Calculated properties

SiH3SiH2–H bond-breaking step Si2H6* → SiH3SiH2* + H* on Si-terminated TaSi2(10-12) with 7.9 CH3 nm⁻² preadsorbed, slab cell with a surface area of 1.53 nm² / harmonic transition-state theory on RPBE//rev-vdW-DF2 (remark: the surface itself rearranges; an adsorbed state may be short-lived; it may split as it lands; the layer has a lower arrangement that the search missed; the layer rearranges into a higher form than its reference, and a lower one may exist; the barrier may be too low, as DFT didn't follow the whole path; the reactant is unbound in this method, so this means little) / log10(k_f/s⁻¹) at 200 °C: -0.8 / log10(k_f/s⁻¹) at 300 °C: 1.1 / log10(k_f/s⁻¹) at 400 °C: 2.5
reaction Ti(NH2)Cp2* + H* → Ti(NH2)(Cp)* + CpH* on N/Ti-terminated TiN(100) / harmonic transition-state theory on r2SCAN+rVV10//rev-vdW-DF2 (remark: the same calculation in rev-vdW-DF2 missed its lab check on barriers; the saddle is only one stage's, and another may be higher; the barrier may be far too high, as the path may not begin at the reactant's lowest pose; DFT didn't follow the whole path) / log₁₀(k_1/s⁻¹), forward step, per site with θ = 1 for each adsorbed reactant, T = 200 °C: -0.1 / log₁₀(k_1/s⁻¹), forward step, per site with θ = 1 for each adsorbed reactant, T = 300 °C: 2.1 / log₁₀(k_1/s⁻¹), forward step, per site with θ = 1 for each adsorbed reactant, T = 400 °C: 3.7 / log10 of the reverse rate constant in s⁻¹ at 300 °C, per site at unit coverages: 6.5
reaction AlCl3* → AlCl2* + Cl* on Al-terminated γ-TiAl(110) precovered with 8.8 CH3 per nm², slab cell with a surface area of 1.37 nm² / harmonic transition-state theory on RPBE//rev-vdW-DF2 (remark: the surface itself rearranges; the layer rearranges into a lower form than its reference; the layer has a lower arrangement that the search missed; counts from the reactant's rearranged layer; the search may have missed a lower arrangement of the layer; may include a further rebuilding of the surface; the layer is metastable; no saddle, and the path may rise further; may be too fast, as any rise to the separated fragments isn't counted; the reactant is unbound in this method, so this means little) / log10(k_f/s⁻¹) at 200 °C: 11.0 / log10(k_f/s⁻¹) at 300 °C: 11.2 / log10(k_f/s⁻¹) at 400 °C: 11.4
the reaction MoOF4* → MoF4* + O* on Mo(110) precovered with 10.7 O per nm², 1.12 nm² cell / harmonic transition-state theory on r2SCAN+rVV10//rev-vdW-DF2 (remark: the same calculation in rev-vdW-DF2 missed its lab check on clean surfaces' barriers; the layer rearranges into a higher form than its reference, and a lower one may exist; an adsorbed state may be short-lived; the layer has a lower arrangement that the search missed; may be too fast, as any rise to the separated fragments isn't counted) / log10(k_f/s⁻¹) at 200 °C: 3.4 / log10(k_f/s⁻¹) at 300 °C: 5.1 / log10(k_f/s⁻¹) at 400 °C: 6.2